Task: estimate the SevenNet-l3i5 (machine-learned potential) result for IrCo11 (P-62m).
Answer: mean atomic volume 11.2 A^3/atom

Q: What does r2SCAN meta-GGA give for RbSiO (I4/mmm)?
A: The mean atomic volume is 26.2 A^3/atom.

Q: What does HSE06 hybrid DFT give for V₆MnCo (Cmmm) (P = 7.5 GPa)?
A: The calculated energy gap is 0.00 eV.

Q: What does r2SCAN meta-GGA give for ordered ScTa₀.₅Nb₀.₅O₄ (P2)?
A: The crystallographic density D_x is 5.812 g/cm^3, the average nearest-neighbor distance is 1.951 Å, the unit-cell parameter a is 4.822 Å, the b is 5.699 Å, the c is 5.114 Å and the interaxial angle β in the conventional cell is 91.29 °.

Q: What does revTPSS give for Ca3Ga3Si2SbO14 (P321) (remark: doubtful: it includes the strain energy of another functional's geometry)?
A: The enthalpy of formation is -2.49 eV/atom.

Q: What does evGW@r2SCAN give for La₃Ag₃Sb₄ (I4̄3d) (cell parameters taken from La₃Au₃Sb₄)?
A: The calculated E_g^dir is 1.027 eV.

Q: What does AM05 give for HfCr₄In₃ (P4/mmm)?
A: The calculated energy gap is 0.00 eV.

Q: What does DFT-LDA give for Sc₂S₂Se (R3̄m)?
A: The mean atomic volume is 21.0 A^3/atom.

Q: What does r2SCAN-L give for KTlZn₂Bi₂ (P3̄m1)?
A: The electronic density of states near the Fermi level (within about 0.2 eV) is 0.072 states/eV per atom.

Q: What does r2SCAN+SOC give for Sc₄SnSe₃ (Cmmm) (-1.5% (010) biaxial strain)?
A: The electronic density of states near the Fermi level (within about 0.2 eV) is 0.438 states/eV per atom.

Q: What does r2SCAN meta-GGA give for Ge₂SnTe₄ (C2/m) (-2.4% (001) biaxial strain)?
A: The electronic density of states near the Fermi level (within about 0.2 eV) is 0.366 states/eV per atom, the E_strain is 7.705 meV atom⁻¹ and the average in-plane normal stress (+ tensile, − compressive) is -1.649 GPa.

Task: estimate the AM05 result for BaPd (Pnma) (cell parameters taken from BaAu).
Answer: calculated energy gap 0.00 eV

Task: estimate the SevenNet-0 (machine-learned potential) result for Nb2Co8NiTa (P3m1).
Answer: single-crystal elastic constant C44 33.23 GPa, ν_H 0.400, longitudinal sound velocity v_l (polycrystalline) 5.252 km/s, v_t (polycrystal) 2.141 km/s and Debye characteristic temperature from elastic data 312.7 K

Task: estimate the r2SCAN meta-GGA result for Hg₅ZnS₄TeSe (Pm) (P = 2 GPa).
Answer: unit-cell parameter a 5.951 Å, b 4.159 Å, c 12.63 Å, crystallographic density D_x 7.453 g/cm^3, average nearest-neighbor distance 2.505 Å and shortest Se nearest-neighbour distance 2.413 Å

Task: estimate the DFT (PBEsol) result for Pd₃Si₄ (C2/m) ((001) in-plane biaxial strain of +2%, no out-of-plane cell relaxation) (remark: doubtful).
Answer: E_strain 11.81 meV atom⁻¹

Q: What does r2SCAN+D3(BJ)-ATM give for Hf₃AuN (Pm3̄m)?
A: The mean atomic volume is 16.8 A^3/atom.

Task: estimate the DFT-LDA result for Pt₂Co₃Rh (Pmm2).
Answer: net magnetization 1.10 μ_B/atom

Task: estimate the DFT (PBEsol) result for ordered Cd₀.₅Hg₀.₅SnSe₂ (P2/m).
Answer: enthalpy of formation -0.36 eV/atom

Task: estimate the r2SCAN meta-GGA result for HfGeO4 (I41/amd).
Answer: enthalpy of formation -2.81 eV/atom

Task: estimate the DFT (PBEsol) result for CaNiO₃ (Pm3̄m) (remark: doubtful).
Answer: largest single-site spin moment (m_max) 0.303 Bohr magnetons and ν_H 0.412

Task: estimate the PBEsol0 result for Rb₂CdGeSe₄ (I4̄) (I4̄ ordering, 100% unlike pairs).
Answer: calculated energy gap 3.03 eV

Q: What does HSE06 hybrid DFT give for Mg₂Y₆N (Fm3̄m)?
A: The mean atomic volume is 26.9 A^3/atom.

Task: estimate the rMS-RPBEl result for Nb₃Pd₂ (I4/mmm).
Answer: mean atomic volume 16.4 A^3/atom

Q: What does SevenNet-l3i5 (machine-learned potential) give for Ti₂Co₃NiSi₄ (C222) (remark: without LO-TO splitting)?
A: The maximum zone-center phonon frequency (no LO-TO splitting) is 544 cm^-1.